HISS predicts that Sc4CdMgO2 [R-3m, no. 166] ((1,1) superlattice) has a calculated band gap of 0.00 eV. M06-SX gives ZnMgO2 [P3m1, no. 156] ((3,3) superlattice) a calculated band gap of 3.43 eV. Experiment gives Mg0.5Zn0.5O (alloy) a band gap of 4.5 eV (film, metastable solid solution). SCAN predicts that Al2PtIr [Fm-3m, no. 225] ((1,1) superlattice) has a calculated band gap of 0.00 eV. vdW-DF predicts that SnZn2Co2Ge [Amm2, no. 38] ((1,1) superlattice) has a calculated band gap of 0.00 eV. HSEsol predicts that BaCa2Zn2CdIn [R-3m] (2 + 2 superlattice) has a calculated band gap of 0.00 eV. DFT (LDA) gives AlZr3C [Pm-3m, no. 221] a calculated band gap of 0.00 eV. MS-PBEl gives Ni2Ta3 [I4/mmm, no. 139] a calculated band gap of 0.00 eV. DFT (LDA) gives FeSi2 [P4/mmm, no. 123] a calculated band gap of 0.00 eV. In experiments on FeSi2 (β, Cmce), the band gap is 0.87 eV (pseudo-direct, approximate). PBE0 gives In2NaKAs2 [Cm, no. 8] ((1,1) superlattice) a calculated band gap of 1.33 eV. HSE12 gives a sheet of LaFI2 (two layers, turned 180°, I over La) a calculated band gap of 4.13 eV. HSE12s gives Ce2IrPtSi2 [Imm2] (1 + 1 superlattice) a calculated band gap of 0.00 eV. DFT-PBEsol gives CuRh2W [I4/mmm, no. 139] a calculated band gap of 0.00 eV. BLYP gives AgPt2 [P-3m1, no. 164] a calculated band gap of 0.00 eV. DFT-r2SCAN gives LaBr2I [P2_1/m, no. 11] a calculated band gap of 2.94 eV. N12-SX predicts that PdSe2 [Pa-3, no. 205] has a calculated band gap of 0.00 eV. In experiments on PdSe2 (distorted pyrite-type orthorhombic, Pbca), the band gap is 0.4 eV. SOGGA gives Co8RhPt [P4/m, no. 83] ((1,1) superlattice) a calculated band gap of 0.00 eV.